Formula & Symmetry & Case & Method & Remark & Defect formation enthalpy ΔH_f [eV] \\
\hline
HfZr5NbN7 & R3m, #160 & neutral missing N atom (site 3 of 7), 42-atom supercell, elemental reference states & r2SCAN & - & 2.35 \\
Pt3Au2Cu4 & C2/m, #12 & neutral Pt on the Cu site (next to 3 Au, 3 Cu and 6 Pt), 36-atom supercell, elemental reference states & HSE06 & doubtful: it includes the strain energy of another functional's geometry & 0.18 \\
InGaAl4P6 & P3m1 & neutral P vacancy (site 4 of 6), 48-atom cell, from the pure elements & BEEF-vdW & doubtful: it includes the strain energy of another functional's geometry & 4.07 \\
Zn3Ga3Al & R-3 & neutral Zn-on-Ga antisite, 28-atom cell, from the pure elements & LDA & doubtful: it includes the strain energy of another functional's geometry & 0.13 \\